Calculated properties

r²SCAN gives the (111) face of Ta₂WRe (No. 225) a surface energy of 3.74 J/m2. RPBE gives corundum-type In₂O₃ (remark: −0.26 eV on another face) an adsorption energy of H by RPBE of -0.48 eV. r²SCAN+rVV10 gives Ag₂MgGeS₄ (No. 82) an energy of formation of -0.64 eV/atom. r²SCAN+rVV10 gives Pd₅Se₈ (No. 216) a net moment of 0.00 μB/atom. r²SCAN+rVV10 gives C4H10N2S (P21/c) a bulk modulus of 9 GPa. r²SCAN gives Sc₄TeSe₃ (No. 47) an energy of formation of -1.64 eV/atom. r²SCAN predicts that Al₂IrO₆ (No. 150) has a shear modulus of 127 GPa and a Young's modulus of 320 GPa. r²SCAN predicts that La₄ZrN₄ (No. 164) (treated as non-magnetic) has an energy of formation of -1.42 eV/atom. r²SCAN+rVV10 predicts that Ti₂Ni₃Ir₃ (No. 47) has a volume of 12.8 Å³/atom. r²SCAN+rVV10 gives C₂N₂ (No. 205) an electrons' distance to the next band at their edge of 0.00 eV, a holes' least distance to the next band, among the states near their edge of 0.00 eV, a hole mass in the lightest direction of 5.26 mₑ, a hole mass in the heaviest direction of 5.26 mₑ, a distance from the holes' edge to the other spin's of 0.00 eV and a holes' distance to the next band at their edge of 0.00 eV. r²SCAN gives LaTaON2 (P1) an energy of formation of -2.25 eV/atom. r²SCAN gives the (0001) face of Hf₃GaC₂ (No. 194) a surface energy of 2.23 J/m2.